{"formula": "Ga₃Li₂NaS₃Se₃", "sg": "P31m", "xc": "LDA (VWN)", "remark": "doubtful: it includes the strain energy of another functional's geometry", "mixing energy relative to LiGaSSe and NaGaSSe in the P3m1 structure [meV per atom]": 12.88}